Simulation summary

DFT-HSE06 run on bromophenylboronic acid (C6H6BBrO2) (P-1, no. 2) finished: calculated minimum direct energy gap = 4.58 eV, calculated E_gap with SO coupling = 4.58 eV
DFT-HSE06 run on Rb2GaVF6 (R-3m, no. 166) finished: calculated minimum direct energy gap = 3.67 eV
DFT-HSE06 run on Na2SiS3 (P2_1/c, no. 14) finished: calculated minimum direct energy gap = 4.59 eV, calculated E_gap with SO coupling = 4.59 eV
DFT-HSE06 run on SrEu(OH)2I2 (Cm, no. 8) finished: calculated minimum direct energy gap = 2.76 eV, calculated E_gap with SO coupling = 2.44 eV